1. bare (0001) surface of α-Al2O3, C atom (bonded to N and 3 C; one of 2 alike) of intact adsorbed SiH2(NHtBu)2, adsorbate coverage of 0.73 per nm²: r2SCAN+rVV10 (remark: partly dissociated, with a bond stretched by over 18%; a bond of the surface opens) bond length C-N 1.50 Å, bond length C-C 1.53 Å, height above the adsorbate-free surface's top heavy atom 3.3 Å
2. beta-Si3N4 in P63/m, interstitial C, charge -1, Cs symmetry: RPBE at r2SCAN's lattice bond length C-N (at the defect) 1.479 Å
3. wurtzite AlN in P63mc, interstitial C, charge -2, Cs symmetry: PBEsol at r2SCAN's lattice bond length C-N (at the defect) 1.524 Å
4. monoclinic hafnia, C-N pair (C_O–N_O), net charge +1, oxygen site of coordination number 3, defect symmetry C1: HSE06 at r2SCAN's lattice bond length C-N (at the defect) 1.285 Å